Calculated properties

Formula & Symmetry & Method & Formation energy [eV/atom] \\
\hline
MgPdAl2 & Cmcm & DFT (r2SCAN) & -0.54 \\
NaSbTe$_{2}$ & R-3m & r2SCAN+rVV10 & -0.53 \\
MoNiRuW & Pmmm & DFT (r2SCAN) & 0.01 \\
Sc$_{4}$YZr & Amm2 & DFT (r2SCAN) & 0.04 \\
Li$_{3}$O$_{6}$PtZn$_{2}$ & C2/m & DFT (r2SCAN) & -1.53 \\
Ba$_{4}$Pd$_{2}$Zn & Cm & DFT (r2SCAN) & -0.39 \\
AlInPt & Pnma & DFT (r2SCAN) & -0.71 \\
FGeLaZn & P4/nmm & DFT (r2SCAN) & -1.94 \\